Calculated properties

| compound | system | theory | remark | core-level Hf 4f7/2 binding-energy shift (relative to the substrate's own line) [eV] |
|---|---|---|---|---|
| bare monoclinic HfO2(-111) | surface Hf atom (bonded to 6 O, and to S of the adsorbate; 1.1 Å below the adsorbate-free surface's top heavy atom) beside intact adsorbed MeSH, coverage 0.76 per nm² | PBEsol ΔSCF on r²SCAN+rVV10 geometries | its lab check passed, but had no case like this; at best metastable, as a reacted form is lower; less sure for a transition metal in a compound | 0.14 |